Simulation summary

When Be4As2Te (space group #119) is calculated with r²SCAN, the shear modulus is 57 GPa and the Young's modulus is 136 GPa. When BePo (space group #186) (temperature: 300, bands: hse06, carriers: holes, doping: 19) is calculated with phonons at Γ and the response to a field (r2SCAN), the static permittivity, as AMSET was given it is 9.5 and the polar phonon's effective energy is 57 meV. When CdNiO3 (space group #148) is calculated with r2SCAN+U+rVV10, the magnetic moment is 0.0 μB/atom. When Ba3InN3 (space group #176) is calculated with HSE06, the computed band gap is 1.1 eV. When LiAgCu2O4 (space group #12) is calculated with r2SCAN+U, the bulk modulus is 78 GPa. When a (100)-oriented CaIrSi2P surface (space group #107) is calculated with PBEsol, the surface energy is 1.2 J/m2. When Mg2Si5O12 (space group #23) is calculated with r2SCAN, harmonic, the lowest optical phonon at Γ (negative if imaginary) by r2SCAN is 19 cm⁻¹, the highest phonon at Γ without the LO shift by r2SCAN is 1173 cm⁻¹, the lowest phonon among the waves that double the cell (negative if imaginary) by r2SCAN is 38 cm⁻¹, the most imaginary phonon (negative, or 0 if there is none) by r2SCAN is 0 cm⁻¹, the top of the phonon spectrum by r2SCAN is 1202 cm⁻¹ and the mean phonon frequency by r2SCAN is 529 cm⁻¹. We ran r2SCAN+rVV10 on Ge4Re3Te3 (space group #229) and found that its density is 10.78 g/cm³, its energy above competing phases is 171 meV/atom and its cohesive energy is 4.68 eV/atom. When a (10-1)-oriented Na2GaAlSn4 surface (space group #4) is calculated with r²SCAN, the ionization potential is 4.1 eV. When a (01-13)-oriented ScNb2N2H surface (space group #164) is calculated with r²SCAN, the surface energy is 2.4 J/m2. We ran vdW-DF-cx on HfOBr2 (space group #71) and found that its formation energy is -2.1 eV/atom. When CaCl2O2 (space group #164) is calculated with r2SCAN+rVV10, the formation energy is -1.4 eV/atom. Measurements on CaCl2O2 (phase not stated) find a formation enthalpy of -178.6 kcal/mol (298 K). When Cs3Au7 (space group #2) is calculated with r²SCAN, the ratio of the second-greatest to the greatest of the three principal plasma energies is 0.99, the share of sunlight that a flat surface absorbs is 42 %, the transmittance of daylight through a film 10 nm thick is 66 %, the plasmonic quality −ε1/ε2 at 633 nm is 0.73, the reflectance at 633 nm is 49 % and the contrast of the reflectance between polarisations at 633 nm is 53 points. When rocksalt BaSe (wavelength: 355, thickness: 2000, diameter: 80, bias: 5, gap: HSE06, bands: semilocal, shift: 0.61) is calculated with AMSET (on r2SCAN's bands) (remark: with an input set by hand), the mobility of electrons in the photodiode is 22.1 cm²/(V s) and the mobility of holes in the photodiode is 9.5 cm²/(V s). When Ra2CuO3 (space group #71) is calculated with r2SCAN+U with independent particles and r2SCAN+U's gap, the spread of the onset of absorption between polarisations is 1.16 eV, the electronic permittivity by independent particles is 6.09 and the absorption coefficient at 589 nm is 6.87 per μm. We ran r²SCAN on Zr3B2N2 (space group #187) and found that its shear modulus is 175 GPa and its Young's modulus is 427 GPa.